{"formula": "clean C54-TiSi2(001) surface", "case": "MoCl5 adsorbed on a full inhibitor layer of acetylacetone (enol) (bound by Hacac → C5H7O2* + H*; 2.6 per nm²), less one molecule per cell,, 1.57 nm² periodic slab model", "xc": "r2SCAN+rVV10", "remark": "the slab has a lower form", "shortest distance from the molecule's Cl to the surface's Ti [Å]": 2.37, "shortest distance from the molecule's Mo to the surface's Si [Å]": 2.53, "height of the precursor's Mo above the undisturbed layer's top heavy atom [Å]": -1.7, "net Bader charge of the adsorbed molecule [e]": -1.84}
{"formula": "bare TiN(100)", "case": "HfCl4 adsorbed on a full inhibitor layer of pyridine (bound by pyridine → C5H4N* + ½ H2; 4.5 per nm²), less one molecule per cell,, 1.78 nm² cell", "xc": "r2SCAN+rVV10", "shortest distance from the molecule's Cl to the surface's Ti [Å]": 2.53, "shortest distance from the molecule's Hf to an inhibitor's C [Å]": 2.28, "height of the precursor's Hf above the undisturbed layer's top heavy atom [Å]": -0.4, "net Bader charge of the adsorbed molecule [e]": -0.40}